DFT results

Measurements on Cu2ZnGeS4 (phase not stated) find an electronic permittivity of 6.3 (Sellmeier extrapolation to infinite wavelength, spectroscopic ellipsometry). When Cu2ZnGeS4 [Pc] is calculated with DFT (r2SCAN), the high-frequency dielectric constant ε∞ is 7.79.
When PBr3 [R-3] is calculated with the Bethe-Salpeter equation (on r2SCAN's bands), the S1 exciton binding energy (BSE) is 1.422 eV and the E(S1) − E(T1) is 601.0 meV.